{"formula": "a-InGaZnO4 (cooling rate 270 K/ps)", "case": "O atom (neighbours Ga at 1.87 Å (which has 4 O), Ga at 1.88 Å (4 O), In at 2.13 Å (4 O)), pristine structure from quench run 1, 1 eV line broadening, absolute energy scale set by the measured peak of ZnO", "xc": "r²SCAN with a full core hole", "remark": "such values missed their lab check; a learned potential made the glass", "E_onset (O K-edge, σ = 0.25 Mb) [eV]": 532.59, "center of gravity of the O K-edge absorption from 528 to 548 eV [eV]": 538.27, "energy position E_max of the only O K-edge XAS maximum [eV]": 536.4}